DFT results

formula, space group, system, functional, density of states within about 0.4 eV of the Fermi level [states/eV per atom]
Ca2CuZn4Si3, C222, "Sn substituting for Si (4-fold site), 1 in 9", vdW-DF-cx, 0.266